DFT results

SrB2SnO6 [R-3, #148], in the CaB2SnO6 lattice
functional: HSE06@PBE
calculated bandgap: 5.97 eV

Pb4C3Ge [P-4m2, #115], (001)-plane biaxial strain: +2%
functional: r2SCAN
remark: doubtful
E_strain: 5.370 meV atom⁻¹

Rb2Ge2Cl3Br3 [P-4m2, #115]
functional: PBE
electron effective mass: 0.10 m₀

Ge2P2Te5 [P-3m1, #164]
functional: LDA (VWN)
calculated bandgap: 0.22 eV

Sr2RhO2S2 [Imm2, #44], -1.5% strain applied along the [001] axis
functional: PBE
magnetic moment per atom: 0.12 μB/atom

RbCuNiF6 [C2/c]
functional: r2SCAN
magnetic moment per atom: 0.00 μB/atom

Ti4Co7Ge6 [Im-3m, #229], +2.25% [110]/[001] shear strain
functional: PBEsol
average nearest-neighbor distance ⟨d_NN⟩: 2.422 Å
d_min(Ti–first shell): 2.650 Å
first-shell Ti bond distance (max.): 2.743 Å

Al3P2Sb [P3m1]
functional: PBE+D3
V/N: 23.3 Å^3/atom

ordered W0.75Mo0.25O3 [P4mm, #99]
functional: HSE06@PBE
calculated bandgap: 1.81 eV

Ga3InP4 [R3m]
functional: PBEsol
electron effective mass: 0.12 m₀

HfZr2SiO8 [P2/m, #10], in the HfZr2TiO8 lattice
functional: PBEsol
electron effective mass: 0.88 m₀

Hf2Ti2AlN3 [P-3m1, #164], (0001)-plane biaxial strain: -0.75%
functional: PBEsol
V/N: 12.1 Å^3/atom

GeAl2SiO6 [P-6m2, #187], at 3 GPa
functional: PBE
near-Fermi-level density of states (DOS, window half-width ≈ 0.2 eV): 0.171 states/eV per atom

Mn6RuPtC2 [P4/mmm, #123], in the Mn6RuPtN2 lattice
functional: revTPSS
remark: doubtful
near-Fermi-level density of states (DOS, window half-width ≈ 0.2 eV): 0.702 states/eV per atom
spin polarization near E_F: 24.86 %
largest local spin magnetic moment μ_spin: 3.135 Bohr magnetons

2H-WSe2 [P63/mmc, #194]
functional: LDA
calculated bandgap: 0.81 eV
experimental value: band gap 1.2 eV (layer-type)

WMoSe3Te, sheet, uniaxially strained by -0.75% along a shortest lattice vector
functional: PET-OMat-S (machine-learned potential)
E_strain: 0.537 meV atom⁻¹
in-plane uniaxial stress (+ tensile, − compressive): -0.706 N/m